Q: What does r2SCAN+rVV10 give for the reaction Zr-O + HCl → Zr-Cl + H-O of one molecule with one Zr-O bond in ZrO₂ in the amorphous state (one site picked for a low TS, d(Zr–O) = 2 Å, CN(attacked Zr) = 6 O, CN(leaving O) = 2 Zr, θ(Zr–O–Zr) = 146°, pre-reactive complex) (remark: a learned potential made the glass; other bonds change too)?
A: The partial charge of the attacked zirconium from Bader analysis is 2.63 e, the atoms-in-molecules (AIM) net charge of the leaving oxygen is -1.33 e, the Bader charge of the chlorine from the molecule is -0.34 e and the partial charge (Bader) on the transferred H is 0.31 e.

Task: estimate the transition-state theory on rev-vdW-DF2//r2SCAN+rVV10 result for the reaction [C4H7O2]* + Mo(CO)6 → [C4H7O2]Mo(CO)5* + CO at a full inhibitor layer of butanoic acid (bound by nPrCOOH + OH* → C4H7O2* + H2O; 3.4 per nm²) on a-SiO₂ slab with 4.1 surface OH per nm² (10 Pa gas pressure, 1.45 nm² cell) (remark: not checked against measurements; an unconfirmed saddle; one patch of a glass that a learned potential made; the separated products may be too high; the slab has a lower form; with estimated vibrations).
Answer: log10(r_net / s⁻¹) per site at 150 °C, competing reactions neglected -7.2, log10(r_net / s⁻¹) per site at 250 °C, competing reactions neglected -5.8 and log10(r_net / s⁻¹) per site at 350 °C, competing reactions neglected -4.8

Task: estimate the rev-vdW-DF2 result for the decomposition of the NH adsorbate to H and N adatoms on mixed Al/Ni-terminated NiAl(110) (remark: this method missed its lab check).
Answer: energy barrier for the surface reaction from the adsorbed initial state 1.75 eV

Task: estimate the r2SCAN+rVV10//rev-vdW-DF2 result for Co(0001) with adsorbed CH₃C(C)(CH₃)NH₂ (remark: the same calculation in rev-vdW-DF2 missed its lab check).
Answer: E_f [CH₄(g)/NH₃(g)/H₂(g) reference] 3.37 eV

Task: estimate the TASK on r2SCAN geometries result for 4H-SiC (P63mc) with Ga on 6.25% of the C sites (3.0×10²¹ cm⁻³) (periodic array of neutral dopants, site beside 4 Si (hexagonal), at the undoped r2SCAN lattice, site symmetry 3m, no spin-orbit coupling) (remark: not checked against measurements; another form is close in energy, and other methods may prefer it).
Answer: supercell magnetic moment per dopant atom 0.49 μ_B, on-site magnetic moment of gallium 0.15 μ_B and magnetic moment on the neighbours of Ga 0.10 μ_B

Task: estimate the transition-state theory on optB88-vdW//r2SCAN+rVV10 result for SiH3(NSi2H6) adsorbed on a full inhibitor layer of aniline (bound by aniline → C6H6N* + ½ H2; 2.0 per nm²), less one molecule per cell, on W (110), bare (cell footprint 1.48 nm²) (remark: not checked against measurements; with estimated vibrations).
Answer: Arrhenius Ea for molecular desorption at 250 °C 4.99 eV, log10(k_des/s⁻¹) for molecular desorption at 150 °C -38.0, log10(k_des/s⁻¹) for molecular desorption at 250 °C -26.6 and log10(k_des/s⁻¹) for molecular desorption at 350 °C -18.9

Q: What does DFT-r2SCAN give for a Cu atom occupying an Al lattice site (Cu_Al) in RhAl [Pm3̄m, #221]?
A: The defect relaxation volume (216-site supercell) is -1.8 Å3, the shortest defect–Rh distance is 2.61 angstrom and the Bader charge of the Cu defect atom is 0.14 e.

Task: estimate the r2SCAN + Boltzmann transport with a constant relaxation time result for BaPd [Cmcm, #63] (r2SCAN-relaxed structure, a < c < b) (remark: this method missed its lab check on Hall coefficients for a constant mean free path; the mean Hall coefficient's sign depends on the scattering that is assumed; so anisotropic that a polycrystal's value can lie far from the mean).
Answer: ordinary Hall effect (OHE) coefficient in a weak a-axis magnetic field at 295 K (negative for electrons) 41.1 ×10⁻¹⁰ m³/C, weak-field ordinary Hall coefficient at 295 K with the magnetic field along the b axis 39.0 ×10⁻¹⁰ m³/C, ordinary Hall coefficient R0 in the low-field limit (T = 295 K, H ∥ c, negative for electrons) -46.5 ×10⁻¹⁰ m³/C and direction-averaged initial slope dρ_H/dB of the ordinary Hall resistivity at 295 K (negative if electron-like) 11.2 ×10⁻¹⁰ m³/C

Task: estimate the r2SCAN+rVV10 result for CO2 adsorbed on a free monolayer of MoS2 (coverage 0.72 per nm², intact).
Answer: surface distortion energy 0.00 eV, adsorbate deformation energy 0.00 eV, E_int between the deformed adsorbate and surface -0.18 eV, adsorption energy contribution from nonlocal vdW correlation -0.12 eV, ΔE_ZPE on adsorption 0.01 eV and highest harmonic wavenumber of the adsorbate 2404 cm⁻¹

Task: estimate the one-shot HSE06 on r2SCAN+rVV10 orbitals and geometries result for a T-phase (P42/nmc) Hf₀.₅Zr₀.₅O₂ (110) film with 8 layers of metal ions and vacuum on both sides (indexed on a 3.6 × 3.6 × 5.2 Å cell, Hf and Zr in alternate planes, in-plane lattice relaxed, with areas as cut, bare) (remark: not checked against measurements).
Answer: surface energy σ (mean of both faces) 1.60 J/m², energy difference E − Em (m: bulk monoclinic P21/c phase) 453.3 meV per cation and energy of the uncleaved crystal above the bulk monoclinic phase (space group P21/c) 125.9 meV per cation

Q: What does r2SCAN+rVV10 give for Ga-doped polar orthorhombic Hf₀.₅Zr₀.₅O₂ (Pca2₁) with Ga on 6.25% of cation sites and charge-compensating vacancies on 1.56% of O sites ((111)-oriented film at +1% biaxial strain, single Hf₁₅Zr₁₅Ga₂O₆₃ special quasirandom structure)?
A: The cell volume divided by the number of cation sites is 33.67 Å3, the ⟨δ_polar⟩ of the anions from fluorite sites is 0.242 angstrom and the σ∥ (mean in-plane stress, tensile positive) is 2.8 GPa.

Task: estimate the DFT-r2SCAN result for the TaN (415̄4) twin boundary (WC type) (remark: a lower structure may exist).
Answer: min. N-N interatomic distance, d_min 2.52 angstrom, minimum N–Ta separation 1.99 angstrom and min. Ta-Ta interatomic distance, d_min 2.78 angstrom

Task: estimate the DFT-PBEsol result for a supported Pt_2 cluster on 1L HfS₂ (1T polytype) (most stable isomer identified, with any surface reaction) (remark: the same calculation in r2SCAN+rVV10 missed its lab check; it reacts with the surface, and a lower structure may well be missing).
Answer: energy per atom to break the cluster up completely into isolated adatoms on the surface 0.05 eV and excess energy per atom relative to the bulk metal 1.01 eV

Q: What does optB88-vdW//r2SCAN+rVV10 give for the reaction Hf(NMe2)4 → C8H23HfN4* + H* (by C-H scission; Hf(NMe2)4 = tetrakis(dimethylamido)hafnium) at a full inhibitor layer of N,N-dimethylaniline (bound by PhNMe2 → C8H10N* + ½ H2; 1.9 per nm²), less one molecule per cell, on bare Ru(0001) (1.57 nm² cell) (remark: not checked against measurements)?
A: The apparent barrier (transition state vs. separated reactants) is -1.53 eV, the activation barrier relative to the adsorbed state is 0.47 eV, the ΔE‡ shift of the TS level by the inhibitor (inhibited − uninhibited, best site on each) is 1.20 eV and the energy of the adsorbed products relative to the separated reactants is -2.13 eV.

Q: What does ωB97M-V//ωB97X-D3(BJ) give for the gas-phase dissociation Mo(NtBu)2Cl2⁻ → Mo(NtBu)Cl2⁻ + NtBu (remark: not checked against measurements; far from the other functionals; a ground state's spin is unsure)?
A: The reaction energy for dissociation at 0 K is 4.40 eV.

Q: What does LAK on r2SCAN geometries give for an O atom (bonded to 4 In at 2.11 to 2.20 Å) in InGaZnO₄ quenched into the amorphous state at 3 K ps⁻¹ (undefected host, quenched structure no. 4) (remark: such values missed their lab check; a learned potential made the glass)?
A: The C_Q (e²qQ/h) of ¹⁷O is -1.30 MHz.

Task: estimate the RPBE on rescaled r2SCAN geometries result for a free-standing (001) nanofilm (thickness 1.76 nm) of TaAs [I4₁md, #109] (thickness: 12 atomic layers, surfaces: nonequivalent, top termination: Ta, temperature: 300 K, current direction: less conductive in-plane <100>) (remark: not checked against measurements).
Answer: ballistic conductance per unit width 6.03 G₀/nm, ballistic conductance per unit area 0.263 ×10¹⁵ S/m², ballistic conductance per unit area relative to bulk 6.50, σ/σ_bulk (same constant τ) 4.35 and relative contribution of the majority spin channel to the total ballistic conductance 48 %

Task: estimate the ωB97M-V result for the gas-phase reaction Co(acac)3 + H2O → Co(OH)(acac)2 + Hacac (acac: acetylacetonato) (remark: not checked against measurements; the saddle lies below the separated products; the products need a change of spin; the barrier from the reactants' complex may be much higher).
Answer: one-step activation enthalpy at 298 K relative to the separated reactants 107.1 kJ/mol, apparent Gibbs free energy barrier of the single step at 298 K and 1 bar, relative to infinitely separated reactants 152 kJ/mol, apparent Gibbs free energy barrier of the single step at 500 K and 1 bar, relative to infinitely separated reactants 181 kJ/mol, apparent Gibbs free energy barrier of the single step at 700 K and 1 bar, relative to infinitely separated reactants 210 kJ/mol and ΔS‡ (298 K, 1 bar), one step, relative to separated reactants -149 J/(mol K)

Q: What does r2SCAN-D4/SMD//B3LYP-D4 give for Si(NH₂)₃–NHCH₃ + H₃O⁺(aq) (Si–N acid hydrolysis, SiCN cluster model) (explicit solvation by 3 further H2O, 1 mol dm⁻³ etchant, by an associative mechanism) (remark: this method missed its lab check; probably overstates the barrier, as another protonated group would leave first; ωB97M-V's Si-N barriers are far below those from measured etch rates)?
A: The Gibbs free energy of activation ΔG‡ at 25 °C for the greatest climb from the reactants or any previously reached minimum is 42.8 kJ/mol and the log10(k_Eyring/s⁻¹) per bond at 25 °C with 1 mol/L etchant is 5.3.

Q: What does r2SCAN+rVV10 give for a free-standing (0001) film of 4 cation layers cut from layered hexagonal (P63/mmc) GaN (3.3 x 3.3 x 4.7 Å reference cell for hkl, uncovered surfaces) (remark: not checked against measurements)?
A: The interlayer separation Δz between cation planes 1 and 2 (plane 1 on the higher-vacuum-level side) is 2.249 angstrom, the interlayer separation Δz between cation planes 2 and 3 (plane 1 on the higher-vacuum-level side) is 2.391 angstrom and the interlayer separation Δz between cation planes 3 and 4 (plane 1 on the higher-vacuum-level side) is 2.248 angstrom.

Q: What does r2SCAN+rVV10 give for monoclinic Hf₀.₅Zr₀.₅O₂, space group P21/c, doped with scandium (6.25% of cation sites) and containing 1.56% compensating oxygen vacancies (epitaxial constraint: polar phase (111), biaxial strain +1%, orientation of lowest energy for this phase, 1 SQS, Hf₁₅Zr₁₅Sc₂O₆₃)?
A: The effective coordination number of oxygen is 3.4 and the mean interatomic distance from O to its bonded neighbors is 2.120 angstrom.

Task: estimate the RPBE + transition-state theory with a kT/h prefactor result for O vacancy in the vicinity of the a-InGaZnO₄/a-HfO₂ interface (6.7 Å into the amorphous InGaZnO4 from interface 2, total charge 0, reaction: the O vacancy + H2 → 2 H on its cations) (remark: one path at one site in one model; may include a change elsewhere in the stack; the products have a lower arrangement; not checked against measurements).
Answer: log10 of the ZPE-corrected reverse rate constant in s⁻¹ at 125 °C 2.8 and log10 of the ZPE-corrected reverse rate constant in s⁻¹ at 400 °C 7.2

Task: estimate the r2SCAN-D4//ωB97X-D3(BJ) result for the dissociative attachment process e + OsOCl → Cl⁻ + OsO in the gas phase (remark: not checked against measurements; a ground state's spin is unsure; lacks the spin-orbit correction).
Answer: Eth (thermochemical, 0 K) 0.92 eV

Q: What does DFT-HSE06 give for a Re atom occupying a Hf lattice site (Re_Hf) in m-HfO₂ (overall spin moment 2 μB when the defect charge is +1, 3 μB when it is 0) (remark: a lower electronic state was found; such values missed their lab check)?
A: The 0 K emission peak width (FWHM) for capture of a CBM electron by the +1 charge state is 0.57 eV.